Compound  Space group  Case  Functional  Remark  Result
triclinic Al1 Ca1 Cl5 F1 In1  P1, #1  -  DFT (LDA)  -  heat of formation -2.13 eV atom⁻¹
orthorhombic Ge1 Sc3 Se2  Immm, #71  +3% axial strain in the [100] direction  MACE-MPA-0 (machine-learned potential)  without LO-TO splitting  ω_max(Γ) 231 cm^-1
Ba2SeH2  I4/mmm  -  AM05  -  Debye characteristic temperature from elastic data 211.7 K
rhombohedral B2 Ca1 Hf1 O6  R3̄c, #167  -1.2% equibiaxial strain in (0001)  DFT (r2SCAN)  -  lowest optical-branch frequency at the BZ center (negative for an imaginary mode) 49.87 cm^-1; mean high-frequency relative permittivity 3.179; n_∞ (orientational average) 1.783; birefringence Δn (n_e − n_o) -0.106